{"compound": "a-HfO2 with an OH site density of 6.7 sites/nm²", "system": "reaction [C6H6N]* + Hf(OiPr)4 → OiPr* + [C6H6N]Hf(OiPr)3 (Hf(OiPr)4 = tetraisopropoxohafnium) at a full inhibitor layer of aniline (bound by aniline + OH* → C6H6N* + H2O; 4.2 per nm²), less one molecule per cell,, supercell area 1.19 nm², p_gas = 10 Pa", "method": "transition-state theory on ωB97M-V//r2SCAN+rVV10", "remark": "not checked against measurements; in the adsorbed product the ligand only bridges to the surface; one patch of a glass that a learned potential made; the separated products may be too high; with estimated vibrations", "k_B T² d ln k_des/dT for the gaseous product at 250 °C [eV]": 1.54, "lg(k_des/s⁻¹) for gaseous product desorption, T = 250 °C": 7.2}
{"compound": "bare copper(111)", "system": "HfCl4 adsorbed on a full inhibitor layer of thiophene (bound by thiophene → C4H3S* + ½ H2; 4.7 per nm²), supercell area 1.48 nm², p_gas = 10 Pa", "method": "transition-state theory on optB88-vdW//r2SCAN+rVV10", "remark": "not checked against measurements; with estimated vibrations", "log10(θ) at adsorption-desorption equilibrium for the intact molecule, 250 °C, reactions ignored": -8.5}